Calculated properties

Fe4CoSi in P4/mmm, (110) surface, 7.9 Å film by r2SCAN meta-GGA → surface energy σ 2.1 J m-2
FeSi2 (iron disilicide) in No. 225, (110) face, 7.6 Å film by DFT-LDA → surface energy σ 2.0 J m-2
Ca2Pd2Au3 in No. 12, (100) face, 13.4 Å film by DFT (PBEsol) → surface energy σ 1.0 J m-2
Zr4IrPt in No. 124, (101) face, 6.3 Å film by SG4 (remark: doubtful: it includes the strain energy of another functional's geometry) → surface energy σ 2.0 J m-2
SrCa3Zn2 in P4mm, (110) surface, 7.9 Å film by PET-MAD-S 1.6 (machine-learned potential) → surface energy σ 0.6 J m-2
ordered Cd0.25Zn0.75S in No. 8, (010) face, 9.6 Å film by r2SCAN meta-GGA → surface energy σ 0.4 J m-2
ordered Ga0.5Al0.5As in No. 164, (11-20) face, 5.6 Å film by r2SCAN+rVV10+SOC (remark: doubtful: it includes the strain energy of another functional's geometry) → surface energy σ 0.8 J m-2
Co3GaAl2 in No. 123, (110) face, 4.0 Å film by PBEsol+SOC → surface energy σ 2.3 J m-2
CaAl2Te4 in No. 97, (100) face, 4.0 Å film by DFT (PBEsol) → surface energy σ 0.2 J m-2
NbRhCuIn in No. 216, (110) face, 11.1 Å film by r2SCAN meta-GGA → surface energy σ 1.8 J m-2
Y3AuZn2 in No. 164, (11-20) face, 5.0 Å film by DFT (PBEsol) → surface energy σ 1.2 J m-2
Fe2CoNi in No. 160, (11-20) face, 7.4 Å film by EAM (force field) (remark: doubtful: the cells may differ in a second way, such as a distortion that only some of them made, so their differences needn't come from the stated change) → surface energy σ 1.9 J m-2
La2YNi in P4mm, (110) surface, 9.8 Å film by r2SCAN meta-GGA → surface energy σ 0.8 J m-2
FeCo5Al6 in No. 65, (010) face, 6.0 Å film by DFT-LDA (remark: doubtful: it includes the strain energy of another functional's geometry) → surface energy σ 2.7 J m-2
Pt6Zn8Al in No. 148, (10-11) face, 11.7 Å film by DFT-LDA (remark: doubtful: it includes the strain energy of another functional's geometry) → surface energy σ 1.7 J m-2
Mg5Hf3 in No. 123, (110) face, 8.8 Å film by DFT (PBEsol) → surface energy σ 1.2 J m-2
ordered PbS0.2Se0.8 in No. 87, (100) face, 9.6 Å film by WC (remark: doubtful: it includes the strain energy of another functional's geometry) → surface energy σ 0.4 J m-2
InAu2Sb in No. 123, (110) face, 11.2 Å film by HSE06 hybrid DFT (remark: doubtful: it includes the strain energy of another functional's geometry) → surface energy σ 0.3 J m-2
Ni3Si4 in R-3m, (11-20) surface, 3.6 Å film by r2SCAN meta-GGA → surface energy σ 1.7 J m-2
RhAsP in No. 14, (001) face, 5.5 Å film by r2SCAN+rVV10 (remark: doubtful: it includes the strain energy of another functional's geometry) → surface energy σ 1.5 J m-2
ZnInAsTe in No. 160, (11-20) face, 6.4 Å film by r2SCAN+rVV10 → surface energy σ 0.6 J m-2
La5NS4 in No. 139, (110) face, 8.6 Å film by DFT (PBEsol) → surface energy σ 0.6 J m-2
CaSn2Se3 in C2/m, (010) surface, 19.0 Å film by DFT-LDA (remark: doubtful: it includes the strain energy of another functional's geometry) → surface energy σ 0.6 J m-2
Li2O (lithium oxide) in No. 136, (001) face, 10.7 Å film by HSE06 hybrid DFT → surface energy σ 1.2 J m-2
MgAgBi in No. 216, (110) face, 16.4 Å film by PET-OMat-S (machine-learned potential) → surface energy σ 0.5 J m-2
YHf2N3 in No. 164, (11-20) face, 6.5 Å film by HSE06 hybrid DFT (remark: doubtful: it includes the strain energy of another functional's geometry) → surface energy σ 2.7 J m-2
TiNb3C2P2 in No. 156, (11-20) face, 6.5 Å film by DFT-LDA (remark: doubtful: it includes the strain energy of another functional's geometry) → surface energy σ 3.0 J m-2
HgGe2S2 in No. 166, (11-20) face, 5.4 Å film by PET-OMAD-S (machine-learned potential) → surface energy σ 0.3 J m-2
Pd4Si in No. 125, (101) face, 9.1 Å film by PET-OMAD-S (machine-learned potential) → surface energy σ 1.7 J m-2
ordered MgS0.5Se0.5 in No. 122, (110) face, 12.3 Å film by DFT (PBEsol) → surface energy σ 0.6 J m-2
Sc2ZrN3 in No. 71, (001) face, 4.8 Å film by r2SCAN+D3(BJ) → surface energy σ 3.3 J m-2
ZrTi2Nb6 in No. 12, (010) face, 6.9 Å film by PET-MAD-S 1.6 (machine-learned potential) → surface energy σ 2.0 J m-2